First-principles data

rhombohedral Al$_2$Mg$_3$O$_6$ (No. 160), +1.6% biaxial strain parallel to (0001)
functional: r2SCAN+D4
remark: doubtful
hole effective mass (harmonic mean over directions): 2.539 m_0